Computed values

At the GGA-PBEsol level, the (11-20) surface of Cd2HgZn2S5 [R3m] (4.0 Å film) shows a surface energy of 0.3 J/m2. According to r²SCAN, the (101) surface plane of cupric oxide (CuO) [No. 131] (12.6 Å film) has a surface energy of 0.8 J/m2. At the GGA-PBE level, the (110) surface plane of NbCoPb [No. 216] (8.5 Å film) (remark: doubtful: it includes the strain energy of another functional's geometry) shows a surface energy of 1.6 J/m2. At the PET-OMAD-S (machine-learned potential) level, the (11-20) surface plane of CuPt-ordered GaAlAs2 [No. 160] (4.1 Å film) shows a surface energy of 0.6 J/m2. According to GGA-PBE, the (10-10) surface plane of TiNbRu4Al2 [No. 166] (6.2 Å film) (remark: doubtful: it includes the strain energy of another functional's geometry) has a surface energy of 2.7 J/m2. According to GGA-PBEsol, the (11-20) surface of ScGaN2 [P3m1] (6.8 Å film) (remark: doubtful: it includes the strain energy of another functional's geometry) has a surface energy of 1.5 J/m2. At the r²SCAN level, the (110) surface of HfSnO4 [I41/amd] (9.6 Å film) shows a surface energy of 1.1 J/m2. According to GGA-PBE, the (100) surface plane of D022 NbPd3 (5.9 Å film) has a surface energy of 2.1 J/m2. At the GGA-PBEsol level, the (110) surface plane of rock-salt barium telluride [No. 225] (14.7 Å film) shows a surface energy of 0.6 J/m2. At the r²SCAN level, the (100) surface plane of orthorhombic yttrium chromite (8.4 Å film) (remark: not the ground state; doubtful: it includes the strain energy of another functional's geometry) shows a surface energy of 1.7 J/m2. At the DFT-LDA level, the (110) surface of CrFeCoZn [F-43m] (4.1 Å film) (remark: doubtful: it includes the strain energy of another functional's geometry) shows a surface energy of 2.4 J/m2. According to MACE-MPA-0 (machine-learned potential), the (11-20) surface plane of CuPt-ordered Ga2AsSb (6.4 Å film) has a surface energy of 0.5 J/m2.